DFT results

crystal	case	method	remark	orientationally averaged static electronic polarizability [Å3]
gaseous MoO2(OMe)	name: methoxodioxomolybdenum	ωB97M-V without VV10//ωB97X-D3(BJ)	not checked against measurements	9.37